Calculated properties

Within r2SCAN, Au3 Ru1 Sc4 (space group P4/mmm) is found to have an optical reflectivity R at 450 nm of 35 %, an optical reflectivity R at 550 nm of 43 %, an optical reflectivity R at 633 nm of 44 % and an optical reflectivity R at 650 nm of 45 %.

Within r2SCAN, Al1 La1 Pt1 (space group Pbcm) is found to have an optical reflectivity R at 450 nm of 53 %, an optical reflectivity R at 550 nm of 53 %, an optical reflectivity R at 633 nm of 55 % and an optical reflectivity R at 650 nm of 55 %.

Ga1 La3 Rh1 (space group C2/m) was studied in r2SCAN, where its optical reflectivity R at 450 nm equals 51 %, its optical reflectivity R at 550 nm equals 57 %, its optical reflectivity R at 633 nm equals 57 % and its optical reflectivity R at 650 nm equals 57 %.

Within r2SCAN, Al1 Mg1 Y1 Zn1 (space group F-43m) is found to have an optical reflectivity R at 450 nm of 65 %, an optical reflectivity R at 550 nm of 54 %, an optical reflectivity R at 633 nm of 43 % and an optical reflectivity R at 650 nm of 42 %.